Calculated properties

Ta3V6Hg2B16 [R-3m] by r2SCAN meta-GGA → calculated density 9.28 g cm⁻³, E_hull (compound itself excluded from the hull) 73 meV/atom, atomization energy per atom 6.29 eV/atom, electronic density of states at the Fermi level N(E_F) 0.36 per eV per atom